Relaxed structures from a DFT study of Sn on Si's site at the Si core of the Frank partial of vacancy type in SiC (P63mc)

They can include metastable forms and reference structures, such as a clean host or a free molecule. Learned potentials proposed many of the starting structures, and made any amorphous part.

The defect in the dipole's cell (C360Si359Sn), relaxed in r2SCAN:
720
Lattice="15.9459 -19.0004 0.0069 16.0182 19.0004 0.1043 0 0 12.3107" pbc="T T T"
Si 19.471 -8.439 0.049
C 14.194 -6.484 0.05
C 21.251 -9.003 0.052
C 19.477 -6.553 0.072
Si 15.98 -5.929 0.068
Si 21.231 -5.876 0.074
C 16.028 -4.059 0.106
C 21.243 -4.014 0.093
C 10.707 -3.704 0.067
Si 17.791 -3.439 0.111
Si 12.547 -3.334 0.104
Si 21.326 -0.918 0.131
C 8.989 2.862 0.12
Si 21.252 3.994 0.147
C 10.69 5.599 0.117
Si 7.118 5.741 0.066
C 16.013 5.928 0.124
C 21.278 5.856 0.106
Si 12.459 6.369 0.12
Si 17.772 6.571 0.116
C 7.126 7.647 0.065
C 12.47 8.247 0.097
C 17.77 8.463 0.091
Si 10.66 8.672 0.087
Si 15.993 9.076 0.091
C 10.664 10.552 0.064
C 17.867 -1.566 0.151
C 12.69 -1.51 0.188
Si 10.98 -0.87 0.237
Si 16.129 -0.936 0.163
C 16.126 0.929 0.195
Si 14.391 1.549 0.209
Si 19.542 1.551 0.224
C 14.296 3.408 0.164
C 19.496 3.422 0.157
Si 10.735 3.741 0.155
Si 16.035 4.055 0.154
C 11.043 0.917 0.296
C 21.28 0.915 0.306
Si 9.223 1.023 0.4
Si 6.353 0.231 1.222
C 4.49 -0.356 1.343
C 25.376 0.693 1.324
C 7.996 -3.313 1.405
C 2.626 -2.9 1.442
Si 4.455 -2.304 1.416
Si 0.79 0.326 1.423
C 16.785 -16.75 1.467
C 18.619 -14.2 1.519
C 13.248 -14.011 1.499
Si 15.042 -13.474 1.512
Si 20.407 -13.521 1.547
C 15.048 -11.559 1.542
C 9.732 -11.083 1.518
Si 13.29 -10.811 1.536
C 7.944 -8.378 1.5
Si 11.514 -8.139 1.538
C 6.163 -5.669 1.475
Si 7.968 -5.218 1.461
C 30.894 -0.303 1.535
Si 27.248 0.603 1.471
C 6.349 2.284 1.479
Si 2.665 2.879 1.468
C 20.401 -11.592 1.574
Si 18.608 -10.998 1.562
C 18.597 -9.099 1.581
C 13.266 -8.922 1.554
C 23.923 -8.758 1.601
Si 16.829 -8.456 1.577
Si 22.116 -8.316 1.596
C 16.842 -6.568 1.604
C 22.113 -6.449 1.611
C 11.518 -6.259 1.556
Si 18.607 -5.94 1.615
Si 13.338 -5.828 1.592
Si 23.86 -5.725 1.601
C 18.643 -4.067 1.644
C 13.396 -3.98 1.639
C 23.834 -3.9 1.599
Si 20.394 -3.411 1.643
Si 25.56 -3.113 1.595
Si 9.815 -3.008 1.61
C 29.111 -2.937 1.566
Sn 24.301 -1.079 1.563
C 27.405 2.581 1.563
Si 29.213 3.06 1.574
Si 8.039 3.304 1.633
Si 23.881 3.825 1.574
C 8.029 5.213 1.619
C 23.934 5.667 1.587
Si 25.758 6.022 1.6
Si 9.778 6.09 1.647
Si 20.417 6.512 1.643
C 9.797 7.973 1.629
Si 7.982 8.365 1.606
C 15.125 8.419 1.635
C 20.418 8.395 1.621
Si 23.994 8.734 1.608
Si 13.331 8.934 1.631
Si 18.656 9.079 1.625
C 13.321 10.833 1.608
C 18.641 10.978 1.606
Si 11.513 11.283 1.602
Si 22.201 11.421 1.601
Si 16.858 11.633 1.603
C 11.498 13.197 1.589
C 16.84 13.556 1.582
Si 13.217 14.08 1.58
Si 18.637 14.175 1.575
Si 14.973 16.756 1.553
Si 15.18 -3.417 1.651
C 15.275 -1.554 1.699
C 20.485 -1.549 1.684
Si 13.549 -0.915 1.725
Si 18.726 -0.94 1.695
Si 16.96 1.561 1.733
C 11.681 3.318 1.706
C 16.899 3.437 1.697
C 22.1 3.363 1.69
Si 13.412 3.986 1.698
Si 18.644 4.056 1.691
C 13.374 5.837 1.664
C 18.643 5.932 1.658
Si 15.128 6.533 1.659
C 9.949 -1.178 1.805
C 13.569 0.926 1.758
C 18.698 0.926 1.753
Si 11.829 1.504 1.809
Si 22.177 1.514 1.883
C 8.763 -0.068 2.047
C 7.28 -0.557 2.611
Si 24.518 1.35 2.834
Si 7.178 -2.507 2.899
Si 3.565 0.306 2.916
C 14.049 -16.681 3.004
Si 15.879 -16.092 3.013
C 15.917 -14.167 3.046
Si 12.391 -13.279 3.043
Si 8.846 -7.841 3.039
C 8.831 -5.943 3.018
Si 5.311 -4.944 3.006
C 5.343 -3 2.966
C 1.717 -0.323 2.952
C 28.066 -0.252 3.035
C 3.586 2.237 2.998
Si 5.404 2.906 3.026
Si 17.716 -13.554 3.062
C 17.718 -11.636 3.094
C 12.388 -11.369 3.07
Si 15.945 -10.964 3.088
Si 21.264 -10.891 3.122
Si 10.639 -10.557 3.06
C 15.935 -9.07 3.11
C 21.25 -9.004 3.13
C 10.6 -8.668 3.071
Si 14.178 -8.361 3.102
Si 19.471 -8.44 3.127
Si 24.798 -8.054 3.141
C 14.194 -6.484 3.128
C 24.8 -6.183 3.14
Si 15.98 -5.929 3.147
Si 10.66 -5.566 3.095
Si 26.532 -5.304 3.148
C 10.707 -3.704 3.145
Si 28.164 -2.34 3.101
Si 29.966 0.364 3.072
C 24.708 3.148 3.107
Si 26.56 3.359 3.113
C 5.383 4.868 3.079
C 26.61 5.274 3.136
Si 7.118 5.741 3.144
Si 23.075 6.342 3.14
C 7.126 7.647 3.143
C 23.077 8.215 3.146
C 10.664 10.552 3.144
C 21.303 10.852 3.143
C 15.975 10.979 3.147
Si 14.175 11.546 3.143
Si 19.537 11.589 3.141
C 14.147 13.489 3.123
C 19.527 13.509 3.118
Si 15.927 14.187 3.117
C 15.902 16.118 3.095
Si 17.726 16.752 3.083
C 19.475 -6.554 3.151
Si 21.229 -5.879 3.155
C 16.028 -4.059 3.184
C 21.239 -4.018 3.177
Si 17.791 -3.439 3.189
C 26.517 -3.384 3.151
Si 12.547 -3.334 3.182
Si 22.973 -3.346 3.164
C 17.868 -1.566 3.23
Si 16.13 -0.936 3.24
C 8.99 2.862 3.198
C 14.296 3.408 3.241
C 19.496 3.423 3.234
Si 10.735 3.741 3.233
Si 21.253 3.993 3.224
Si 16.035 4.055 3.232
C 10.69 5.599 3.194
C 16.013 5.928 3.201
C 21.278 5.855 3.184
Si 12.46 6.369 3.198
Si 17.772 6.571 3.193
C 12.47 8.246 3.175
C 17.77 8.463 3.168
Si 10.661 8.671 3.165
Si 21.321 8.962 3.156
Si 15.993 9.076 3.169
C 12.69 -1.51 3.266
C 23.059 -1.482 3.255
Si 10.98 -0.87 3.314
Si 21.32 -0.92 3.253
C 16.126 0.929 3.273
Si 14.391 1.549 3.287
Si 19.542 1.552 3.301
C 11.043 0.917 3.373
C 21.28 0.916 3.383
Si 9.223 1.023 3.477
Si 6.353 0.231 4.3
C 4.491 -0.356 4.421
C 25.25 0.459 4.413
C 16.784 -16.751 4.546
Si 7.968 -5.219 4.539
C 7.996 -3.313 4.483
C 2.626 -2.9 4.52
Si 4.455 -2.304 4.494
Si 0.789 0.326 4.501
Si 2.665 2.878 4.546
C 18.618 -14.201 4.597
C 13.235 -14.03 4.577
Si 15.034 -13.483 4.59
Si 20.407 -13.521 4.626
C 15.043 -11.565 4.62
C 9.732 -11.086 4.596
Si 18.608 -10.998 4.64
Si 13.288 -10.814 4.615
C 13.266 -8.924 4.633
C 7.945 -8.378 4.578
Si 11.514 -8.14 4.616
C 11.518 -6.259 4.634
C 6.163 -5.669 4.553
C 29.112 -2.935 4.645
C 30.893 -0.303 4.613
Si 27.184 0.538 4.551
C 6.349 2.283 4.556
C 27.366 2.531 4.638
Si 14.972 16.756 4.631
C 20.401 -11.592 4.652
C 18.597 -9.099 4.66
C 23.924 -8.758 4.679
Si 16.829 -8.456 4.656
Si 22.117 -8.315 4.675
C 16.841 -6.568 4.683
C 22.116 -6.448 4.69
Si 18.607 -5.94 4.693
Si 13.338 -5.828 4.67
Si 23.868 -5.731 4.685
C 18.639 -4.068 4.723
C 13.396 -3.98 4.717
C 23.848 -3.916 4.687
Si 15.18 -3.417 4.729
Si 20.387 -3.41 4.725
Si 9.815 -3.008 4.687
Si 25.494 -2.991 4.672
Si 24.207 -1.112 4.654
Si 29.19 3.033 4.651
Si 8.039 3.304 4.71
Si 23.879 3.823 4.663
C 8.029 5.213 4.696
C 23.933 5.665 4.67
C 13.374 5.837 4.741
C 18.643 5.932 4.736
Si 25.756 6.019 4.68
Si 9.778 6.09 4.725
Si 15.128 6.532 4.736
Si 20.416 6.512 4.721
C 9.797 7.973 4.707
Si 7.982 8.365 4.684
C 15.126 8.418 4.712
C 20.418 8.394 4.699
Si 23.994 8.733 4.686
Si 13.332 8.933 4.709
Si 18.656 9.078 4.703
C 13.323 10.831 4.686
C 18.641 10.977 4.683
Si 11.514 11.281 4.685
Si 22.201 11.421 4.679
Si 16.858 11.633 4.681
C 11.503 13.191 4.677
C 16.84 13.555 4.66
Si 13.218 14.081 4.66
Si 18.637 14.175 4.652
C 15.274 -1.554 4.777
C 20.46 -1.548 4.78
Si 13.548 -0.915 4.803
Si 18.714 -0.939 4.781
C 13.569 0.926 4.836
C 18.696 0.928 4.831
Si 16.959 1.562 4.811
C 11.681 3.318 4.784
C 16.898 3.438 4.774
C 22.097 3.364 4.768
Si 13.412 3.986 4.775
Si 18.644 4.056 4.769
C 9.948 -1.178 4.882
Si 11.829 1.504 4.887
Si 22.168 1.516 4.962
C 8.763 -0.068 5.124
C 7.28 -0.557 5.689
Si 24.475 1.281 5.905
C 5.343 -3.001 6.044
Si 7.178 -2.507 5.977
C 1.717 -0.324 6.03
Si 3.565 0.306 5.993
C 14.04 -16.688 6.081
Si 15.873 -16.096 6.09
C 15.914 -14.171 6.124
Si 17.713 -13.556 6.14
Si 12.383 -13.291 6.121
C 12.384 -11.377 6.148
Si 10.638 -10.56 6.138
C 10.6 -8.67 6.148
Si 8.846 -7.841 6.117
C 8.831 -5.943 6.095
Si 5.311 -4.944 6.084
C 28.056 -0.268 6.114
Si 29.958 0.358 6.148
C 3.586 2.237 6.076
Si 5.404 2.906 6.104
C 17.717 -11.638 6.171
Si 15.943 -10.967 6.165
Si 21.264 -10.891 6.2
C 15.935 -9.072 6.187
C 21.251 -9.003 6.208
Si 14.178 -8.362 6.179
Si 19.473 -8.438 6.205
Si 24.8 -8.055 6.221
C 19.479 -6.55 6.228
C 14.194 -6.485 6.206
C 24.803 -6.188 6.22
Si 15.98 -5.929 6.225
Si 21.235 -5.872 6.231
Si 10.66 -5.567 6.173
Si 26.522 -5.281 6.215
C 10.707 -3.704 6.223
Si 22.991 -3.328 6.22
C 26.494 -3.349 6.206
Si 28.156 -2.337 6.177
C 23.15 -1.431 6.213
C 24.699 3.1 6.172
Si 26.544 3.333 6.189
C 5.383 4.868 6.157
C 26.602 5.256 6.213
Si 7.118 5.74 6.222
Si 23.074 6.341 6.218
C 7.126 7.647 6.22
C 23.076 8.214 6.224
C 17.77 8.463 6.246
Si 10.661 8.67 6.244
Si 21.321 8.962 6.233
Si 15.993 9.076 6.246
C 10.664 10.549 6.223
C 21.303 10.852 6.22
C 15.975 10.979 6.224
Si 14.175 11.547 6.22
Si 19.537 11.589 6.218
C 14.148 13.49 6.201
C 19.527 13.509 6.196
Si 15.928 14.187 6.195
C 15.902 16.117 6.173
Si 17.726 16.752 6.161
C 16.026 -4.059 6.262
C 21.251 -4.005 6.252
Si 17.789 -3.439 6.268
Si 12.546 -3.334 6.26
C 17.86 -1.566 6.312
C 12.689 -1.51 6.343
Si 16.125 -0.935 6.32
Si 21.352 -0.919 6.312
C 8.989 2.862 6.275
C 14.296 3.408 6.319
C 19.495 3.422 6.312
Si 10.735 3.741 6.31
Si 21.25 3.993 6.302
Si 16.034 4.055 6.31
C 10.69 5.599 6.272
C 16.013 5.928 6.279
C 21.277 5.855 6.262
Si 12.46 6.368 6.275
Si 17.772 6.571 6.271
C 12.47 8.246 6.253
Si 10.979 -0.87 6.392
C 16.126 0.93 6.351
Si 14.39 1.549 6.365
Si 19.54 1.55 6.38
C 11.043 0.917 6.451
C 21.277 0.914 6.462
Si 9.223 1.023 6.555
Si 6.354 0.231 7.378
C 4.491 -0.356 7.499
C 25.254 0.46 7.496
C 16.781 -16.752 7.623
C 6.163 -5.669 7.63
Si 7.968 -5.219 7.616
C 7.996 -3.313 7.561
C 2.626 -2.9 7.598
Si 4.455 -2.304 7.571
Si 0.787 0.325 7.578
Si 27.182 0.533 7.631
C 6.349 2.283 7.634
Si 2.664 2.877 7.623
C 18.617 -14.201 7.674
C 13.232 -14.033 7.655
Si 15.031 -13.486 7.667
Si 20.406 -13.521 7.703
C 15.041 -11.567 7.698
C 20.4 -11.592 7.73
C 9.73 -11.09 7.673
Si 18.607 -10.998 7.717
Si 13.286 -10.817 7.691
C 18.597 -9.098 7.737
C 13.265 -8.926 7.71
Si 16.829 -8.456 7.733
C 7.945 -8.378 7.655
Si 11.514 -8.14 7.693
C 11.518 -6.26 7.712
Si 13.337 -5.829 7.747
Si 25.498 -2.986 7.748
C 29.108 -2.936 7.72
Si 24.227 -1.111 7.697
C 30.89 -0.305 7.69
C 27.364 2.525 7.716
Si 29.186 3.03 7.729
Si 23.877 3.807 7.731
C 23.932 5.654 7.743
C 11.497 13.204 7.745
C 16.841 13.555 7.737
Si 13.217 14.083 7.736
Si 18.637 14.175 7.73
Si 14.97 16.755 7.708
C 23.924 -8.759 7.757
Si 22.118 -8.313 7.752
C 16.843 -6.568 7.76
C 22.118 -6.445 7.767
Si 18.609 -5.939 7.77
Si 23.868 -5.725 7.757
C 18.643 -4.066 7.799
C 13.394 -3.981 7.794
C 23.848 -3.905 7.754
Si 15.178 -3.417 7.806
Si 20.393 -3.408 7.799
Si 9.815 -3.008 7.765
C 20.482 -1.547 7.841
Si 8.039 3.304 7.788
C 22.094 3.362 7.845
Si 18.644 4.055 7.847
C 8.029 5.213 7.774
C 13.374 5.837 7.819
C 18.642 5.932 7.814
Si 25.754 6.012 7.756
Si 9.778 6.089 7.803
Si 15.127 6.533 7.814
Si 20.415 6.512 7.798
C 9.797 7.972 7.784
Si 7.982 8.364 7.761
C 15.125 8.419 7.79
C 20.417 8.395 7.776
Si 23.994 8.734 7.763
Si 13.331 8.935 7.787
Si 18.655 9.079 7.78
C 13.321 10.835 7.763
C 18.641 10.977 7.761
Si 11.512 11.288 7.757
Si 22.201 11.421 7.757
Si 16.858 11.633 7.759
C 15.269 -1.554 7.855
Si 13.545 -0.915 7.881
Si 18.725 -0.939 7.851
C 13.568 0.926 7.913
C 18.697 0.927 7.909
Si 16.96 1.561 7.889
C 11.681 3.318 7.862
C 16.898 3.437 7.852
Si 13.412 3.986 7.853
C 9.948 -1.178 7.96
Si 11.829 1.505 7.965
Si 22.167 1.515 8.039
C 8.763 -0.068 8.202
C 7.28 -0.558 8.766
Si 24.475 1.281 8.98
C 5.343 -3.001 9.121
Si 7.178 -2.507 9.055
C 1.717 -0.324 9.106
Si 3.565 0.306 9.07
C 14.04 -16.689 9.158
Si 15.873 -16.096 9.167
C 15.913 -14.171 9.201
Si 17.713 -13.556 9.217
Si 12.382 -13.291 9.199
C 17.717 -11.637 9.248
C 12.384 -11.377 9.226
Si 15.943 -10.967 9.242
Si 10.638 -10.56 9.214
C 10.6 -8.669 9.225
Si 8.846 -7.841 9.194
C 8.831 -5.943 9.173
Si 10.66 -5.567 9.25
Si 5.311 -4.944 9.162
C 23.152 -1.43 9.242
C 28.058 -0.268 9.192
Si 29.959 0.358 9.226
C 3.586 2.237 9.153
Si 5.404 2.906 9.181
C 24.698 3.101 9.247
C 5.383 4.868 9.234
C 15.902 16.117 9.249
Si 17.726 16.752 9.238
Si 21.264 -10.89 9.277
C 15.935 -9.072 9.264
C 21.251 -9.003 9.285
Si 14.178 -8.362 9.255
Si 19.473 -8.438 9.282
Si 24.8 -8.055 9.295
C 14.194 -6.485 9.283
C 19.48 -6.55 9.305
C 24.803 -6.187 9.292
Si 15.98 -5.929 9.301
Si 21.235 -5.871 9.308
Si 26.522 -5.281 9.289
C 16.026 -4.059 9.338
C 21.251 -4.005 9.328
C 10.707 -3.704 9.301
Si 17.789 -3.439 9.343
Si 12.546 -3.334 9.338
Si 22.992 -3.327 9.287
C 26.494 -3.348 9.284
Si 28.157 -2.337 9.254
Si 26.543 3.333 9.266
C 26.601 5.256 9.291
Si 7.118 5.741 9.3
C 21.277 5.856 9.338
Si 23.073 6.343 9.291
Si 17.772 6.571 9.349
C 7.126 7.647 9.298
C 12.47 8.246 9.33
C 23.076 8.215 9.299
C 17.77 8.463 9.324
Si 10.661 8.67 9.319
Si 21.32 8.962 9.31
Si 15.993 9.076 9.324
C 10.664 10.549 9.297
C 21.303 10.852 9.298
C 15.975 10.979 9.302
Si 14.175 11.547 9.297
Si 19.537 11.589 9.296
C 14.148 13.49 9.277
C 19.527 13.509 9.274
Si 15.928 14.187 9.272
C 17.86 -1.566 9.38
C 12.689 -1.51 9.422
Si 16.125 -0.935 9.393
Si 21.354 -0.919 9.383
C 16.125 0.93 9.428
Si 14.39 1.549 9.442
C 8.989 2.862 9.353
C 14.296 3.408 9.397
C 19.495 3.421 9.39
Si 10.735 3.741 9.388
Si 21.25 3.994 9.379
Si 16.034 4.055 9.387
C 10.69 5.599 9.35
C 16.013 5.928 9.357
Si 12.46 6.369 9.353
Si 10.979 -0.87 9.47
C 11.043 0.918 9.529
C 21.281 0.914 9.541
Si 19.542 1.55 9.458
Si 9.223 1.023 9.633
Si 6.353 0.231 10.455
C 7.996 -3.313 10.638
Si 4.455 -2.304 10.649
C 4.49 -0.356 10.576
C 25.253 0.46 10.573
C 16.784 -16.751 10.699
C 13.235 -14.03 10.733
Si 15.034 -13.484 10.745
C 7.944 -8.378 10.733
C 6.163 -5.669 10.708
Si 7.968 -5.219 10.694
C 2.626 -2.9 10.675
Si 24.208 -1.109 10.742
Si 0.79 0.326 10.654
Si 27.186 0.536 10.708
C 6.349 2.283 10.712
Si 2.665 2.878 10.7
C 18.619 -14.201 10.751
Si 20.407 -13.521 10.78
C 15.043 -11.566 10.775
C 20.401 -11.592 10.807
C 9.732 -11.085 10.75
Si 18.608 -10.998 10.794
Si 13.288 -10.814 10.768
C 18.597 -9.099 10.813
C 13.266 -8.924 10.786
C 23.924 -8.757 10.834
Si 16.829 -8.456 10.809
Si 22.117 -8.314 10.829
Si 11.514 -8.14 10.77
C 16.842 -6.568 10.836
C 22.117 -6.447 10.843
C 11.518 -6.259 10.789
Si 18.607 -5.94 10.847
Si 13.338 -5.828 10.824
Si 23.868 -5.729 10.829
C 23.849 -3.914 10.822
Si 9.815 -3.008 10.843
Si 25.494 -2.988 10.825
C 29.112 -2.935 10.796
C 30.895 -0.304 10.766
C 27.365 2.529 10.796
Si 29.189 3.033 10.807
Si 23.876 3.827 10.8
C 23.932 5.669 10.815
Si 25.755 6.019 10.832
Si 7.982 8.365 10.839
Si 23.994 8.734 10.84
C 13.323 10.832 10.84
C 18.641 10.978 10.839
Si 11.514 11.282 10.83
Si 22.201 11.421 10.834
Si 16.858 11.633 10.836
C 11.503 13.192 10.813
C 16.84 13.556 10.815
Si 13.218 14.081 10.811
Si 18.637 14.175 10.808
Si 14.973 16.756 10.784
C 18.64 -4.068 10.875
C 13.396 -3.98 10.872
Si 15.18 -3.417 10.884
Si 20.387 -3.409 10.873
C 15.274 -1.554 10.932
C 20.46 -1.548 10.903
Si 18.714 -0.938 10.921
Si 8.039 3.304 10.865
C 11.681 3.318 10.939
C 16.898 3.438 10.93
C 22.096 3.366 10.922
Si 13.412 3.986 10.931
Si 18.644 4.055 10.925
C 8.029 5.213 10.851
C 13.374 5.837 10.897
C 18.643 5.932 10.891
Si 9.778 6.09 10.88
Si 15.128 6.533 10.892
Si 20.416 6.512 10.876
C 9.797 7.973 10.862
C 15.126 8.418 10.868
C 20.418 8.395 10.854
Si 13.332 8.933 10.864
Si 18.656 9.079 10.858
C 9.948 -1.178 11.038
Si 13.548 -0.915 10.958
C 13.569 0.926 10.991
C 18.695 0.927 10.986
Si 11.829 1.504 11.042
Si 16.959 1.562 10.966
Si 22.175 1.519 11.12
C 8.763 -0.068 11.28
C 7.28 -0.557 11.844
Si 24.516 1.338 12.045
Si 7.178 -2.507 12.132
Si 3.565 0.306 12.148
C 14.048 -16.682 12.235
Si 15.878 -16.093 12.244
Si 5.311 -4.944 12.239
C 5.343 -3 12.199
C 23.066 -1.463 12.209
C 1.717 -0.323 12.184
C 3.586 2.237 12.231
C 15.917 -14.167 12.279
Si 17.716 -13.554 12.294
Si 12.39 -13.28 12.276
C 17.718 -11.636 12.326
C 12.388 -11.37 12.303
Si 15.945 -10.964 12.319
Si 10.639 -10.557 12.292
C 15.935 -9.07 12.341
C 10.6 -8.668 12.303
Si 14.178 -8.361 12.333
Si 8.846 -7.841 12.272
C 8.831 -5.943 12.251
Si 10.66 -5.566 12.328
C 26.516 -3.381 12.342
Si 22.977 -3.337 12.345
Si 28.165 -2.339 12.331
C 28.071 -0.257 12.269
Si 29.968 0.361 12.301
Si 5.404 2.906 12.259
C 24.706 3.149 12.311
Si 26.556 3.357 12.343
C 5.383 4.868 12.312
Si 15.927 14.187 12.35
C 15.902 16.118 12.327
Si 17.726 16.752 12.316
Si 21.264 -10.891 12.354
Si 24.798 -8.053 12.374
C 24.8 -6.183 12.372
Si 26.531 -5.302 12.355
C 26.609 5.273 12.367
Si 23.075 6.343 12.37
C 23.077 8.216 12.377
Si 21.321 8.962 12.388
C 21.303 10.852 12.376
C 15.975 10.979 12.379
Si 14.175 11.546 12.375
Si 19.537 11.589 12.374
C 14.147 13.489 12.355
C 19.527 13.509 12.351
